First-principles data

Within rev-vdW-DF2, the dissociation of adsorbed TiBr₄ into adsorbed TiBr₃ and Br on the N/Ti-terminated TiN(100) surface is found to have a breaking Ti-Br bond distance at the TS of 4.06 angstrom, a transition-state imaginary-mode wavenumber with immobile slab atoms, sign dropped of 27 cm^-1, a net charge on the adsorbate at the saddle point (Bader partitioning) of -0.85 e and a ΔZPE‡ (forward) of -0.01 eV.
the reaction TiBr4* + AlH2* → AlH2Br* + TiBr3* on Al-terminated γ-TiAl(110) was studied in rev-vdW-DF2, where its breaking Ti-Br bond distance at the TS equals 3.37 angstrom, its bromine-aluminum distance in the activated complex (bond being formed) equals 2.51 angstrom, its transition-state imaginary-mode wavenumber with immobile slab atoms, sign dropped equals 55 cm^-1, its net charge on the adsorbate at the saddle point (Bader partitioning) equals -2.03 e and its ΔZPE‡ (forward) equals -0.01 eV.
TiBr_ads + H_ads -> Ti_ads + HBr_ads on Al₃Ti(110) (Al-terminated) was studied in rev-vdW-DF2 (remark: the saddle is mainly another motion than the bond's breaking), where its breaking Ti-Br bond distance at the TS equals 4.52 angstrom, its bromine-hydrogen distance in the activated complex (bond being formed) equals 1.47 angstrom, its transition-state imaginary-mode wavenumber with immobile slab atoms, sign dropped equals 102 cm^-1, its net charge on the adsorbate at the saddle point (Bader partitioning) equals 0.50 e and its ΔZPE‡ (forward) equals -0.04 eV.
the reaction TiBr4* + Si* → TiBr3* + SiBr* on Si-terminated C54-TiSi2(111) was studied in rev-vdW-DF2 (remark: the barrier may be too low, as DFT didn't follow the whole path), where its breaking Ti-Br bond distance at the TS equals 2.56 angstrom, its bromine-silicon distance in the activated complex (bond being formed) equals 2.84 angstrom, its transition-state imaginary-mode wavenumber with immobile slab atoms, sign dropped equals 52 cm^-1, its net charge on the adsorbate at the saddle point (Bader partitioning) equals -1.00 e and its ΔZPE‡ (forward) equals -0.01 eV.